Calculated properties

At the r²SCAN+rVV10 level, C₁₈H₁₅AgN₄O₄ (P1̄, no. 2) shows a distance to the next valence band of 0.47 eV.

At the r²SCAN+rVV10 level, W₂Ta₂O₁₁ (R3̄m, no. 166) shows a distance to the next valence band of 0.01 eV.

At the r²SCAN+rVV10 level, ordered GaTeBr₀.₅Cl₀.₅ (Cm, no. 8) shows a distance to the next valence band of 0.02 eV.

According to DFT (r2SCAN), thulium sesquisulfide (Tm₂S₃) (Pnma, no. 62) has a distance to the next valence band of 0.22 eV.